{"compound": "Al", "space_group": "Fm-3m, no. 225", "system": "N_i-S_Al defect pair (S off-center), supercell of 108 sites, d(N–S) = 3.15 Å, no host neighbors in common, CN(N–Al) = 4, CN(S–Al) = 3", "method": "PBEsol on rescaled r²SCAN geometries", "remark": "not checked against measurements; takes r2SCAN's k-mesh correction, which is too large for this functional; may include binding to the vacancy beside S", "binding energy of the complex (positive if association is favoured) [eV]": 0.371}